DFT results

Within DFT (r2SCAN), orthorhombic La1 Pd3 Y1 (space group Cmcm, No. 63) is found to have a nearest neighbours (Pd–Pd) of 2.64 Å, a nearest neighbours (Y–Pd) of 2.91 Å and a nearest neighbours (La–Pd) of 3.13 Å.
Within DFT (r2SCAN), tetragonal Au2 Si2 Y1 (space group P4/nmm, No. 129) is found to have a states at Fermi level with spin-orbit coupling of 0.30 per eV per atom.
Within DFT (r2SCAN), orthorhombic Au5 Mg1 Zn6 (space group Immm, No. 71) is found to have a formation energy of -0.24 eV per atom.
monoclinic NaNiO2 was studied in r²SCAN+U shifted to the HSE06 gap, where its refractive index at long wavelengths equals 2.23, its electronic permittivity equals 4.97, its refractive index at 589 nm equals 2.42, its birefringence at long wavelengths equals 0.527, its birefringence at 589 nm equals 0.623 and its onset of direct absorption at 1 per μm equals 2.54 eV.
Within r²SCAN+U, monoclinic Mn2 Na2 O6 Zn1 (space group C2/m, No. 12) is found to have a formation energy of -1.92 eV per atom.
Within DFT (r2SCAN), orthorhombic Ac1 H5 Mg1 (space group Cmcm, No. 63) is found to have an electron density of states mass of 0.62 m_e, an effective density of conduction states at 300 K of 1.2e+19 per cm³, a distance to the next conduction band of 1.14 eV, a hole mass of 0.94 m_e, a hole density of states mass of 2.6 m_e and an effective density of valence states at 300 K of 1.1e+20 per cm³.
orthorhombic AgSCN (space group Pnnm) was studied in DFT (r2SCAN), where its hole mass (along c) equals 1.3 m_e, its hole mass (along a) equals 1.3 m_e and its hole mass (along b) equals 1.4 m_e.
orthorhombic Ce2 Np2 S7 (space group Imm2, No. 44) was studied in DFT (r2SCAN), where its plasma frequency equals 0.55 eV, its rms Fermi velocity equals 0.54 ×10⁵ m/s, its resistivity times mean free path equals 103 ×10⁻¹⁶ Ω m², its lowest plasma frequency equals 0.43 eV, its highest plasma frequency equals 0.69 eV and its resistivity times mean free path along best axis equals 68.4 ×10⁻¹⁶ Ω m².